First-principles data

Within HSE06//r2SCAN+rVV10, hydroxylated monoclinic ZrO2(001), with 7.5 bridging OH per nm², after replacing 3.7 OH per nm² by F (1.07 nm² cell) is found to have a vacuum level shift relative to the unmodified surface, referenced to the electrostatic potential deep in the slab of 0.74 eV.
Within rev-vdW-DF2//r2SCAN+rVV10, initially bare hexagonal La2O3(0001), after adsorbing 11.6 HBr per nm² (1.20 nm² cell) (remark: a rebuilt layer, which a real surface needn't reach) is found to have a vacuum level shift relative to the unmodified surface, referenced to the electrostatic potential deep in the slab of 1.89 eV.
bare HfO2(001) (monoclinic, rearranged, 11.4 HBr adsorbed per nm²) (1.05 nm² supercell) was studied in r2SCAN+rVV10 (remark: a rebuilt layer, which a real surface needn't reach), where its vacuum level shift relative to the unmodified surface, referenced to the electrostatic potential deep in the slab equals 0.38 eV.
Within rev-vdW-DF2//r2SCAN+rVV10, Ge(110), with one H on each top Ge atom, after replacing 2.2 H per nm² by Cl (1.36 nm² cell) (remark: r2SCAN+rVV10 missed its lab check on level shifts) is found to have a vacuum level shift relative to the unmodified surface, referenced to the electrostatic potential deep in the slab of 0.65 eV.
Within rev-vdW-DF2//r2SCAN+rVV10, HF-treated amorphous InGaZnO4 (bare before treatment, 3.4 HF/nm² adsorbed) (1.16 nm² supercell) (remark: a rebuilt layer, which a real surface needn't reach; one patch of a glass that a learned potential made) is found to have a vacuum level shift relative to the unmodified surface, referenced to the electrostatic potential deep in the slab of -0.12 eV.
initially bare rutile SnO2(110), after replacing 1.6 O per nm² by S (1.29 nm² cell) was studied in r2SCAN+rVV10 (remark: sensitive to the slab's thickness), where its vacuum level shift relative to the unmodified surface, referenced to the electrostatic potential deep in the slab equals 0.07 eV.
Within RPBE//r2SCAN+rVV10, initially bare Cu2O(111) after substitution of 7.3 O per nm², each by 2 Cl (1.24 nm² supercell) (remark: a rebuilt layer, which a real surface needn't reach) is found to have a vacuum level shift relative to the unmodified surface, referenced to the electrostatic potential deep in the slab of 1.34 eV.
the originally adsorbate-free (001) facet of anatase TiO2 after an uptake of 1.6 HF per nm² (1.28 nm² supercell) was studied in RPBE//r2SCAN+rVV10 (remark: a rebuilt layer, which a real surface needn't reach; the starting surface has a lower form), where its vacuum level shift relative to the unmodified surface, referenced to the electrostatic potential deep in the slab equals 0.79 eV.
OH/H-terminated GaN(10-10) (OH on every top Ga, H on every top N) with 2.0 OH nm⁻² exchanged for Cl (0.99 nm² supercell) was studied in HSE06//r2SCAN+rVV10, where its vacuum level shift relative to the unmodified surface, referenced to the electrostatic potential deep in the slab equals 0.52 eV.
Within RPBE//r2SCAN+rVV10, HF-dosed β-Si3N4(10-10) with 4.5 nm⁻² NH2 and 4.5 nm⁻² NH, at HF coverage 0.8 nm⁻² (1.32 nm² supercell) is found to have a vacuum level shift relative to the unmodified surface, referenced to the electrostatic potential deep in the slab of -0.11 eV.
the TiO2-terminated (001) face of tetragonal SrTiO3, bare to begin with, after each of 9.9 O per nm² is replaced by 2 F (1.21 nm² supercell) was studied in rev-vdW-DF2//r2SCAN+rVV10 (remark: a rebuilt layer, which a real surface needn't reach; the slab may be too thin), where its vacuum level shift relative to the unmodified surface, referenced to the electrostatic potential deep in the slab equals 0.70 eV.
hexagonal 4H-SiC(11-20), initially bare, with F adsorbed at 7.5 per nm² (1.07 nm² supercell) was studied in RPBE//r2SCAN+rVV10 (remark: r2SCAN+rVV10 missed its lab check on level shifts), where its vacuum level shift relative to the unmodified surface, referenced to the electrostatic potential deep in the slab equals 1.17 eV.
Within r2SCAN+rVV10, initially bare Si0.5Ge0.5(100), with buckled dimers (p(2×2)), after adsorbing 6.5 Cl per nm² (1.23 nm² cell) (remark: one random arrangement of the alloy; this method missed its lab check on level shifts) is found to have a vacuum level shift relative to the unmodified surface, referenced to the electrostatic potential deep in the slab of 1.04 eV.
Within rev-vdW-DF2//r2SCAN+rVV10, diamond(111), with one H on each top C atom, after replacing 13.7 H per nm² by Cl (0.88 nm² supercell) (remark: r2SCAN+rVV10 missed its lab check on level shifts; this coverage is unstable against its neighbours, or a lower structure was missed) is found to have a vacuum level shift relative to the unmodified surface, referenced to the electrostatic potential deep in the slab of 3.16 eV.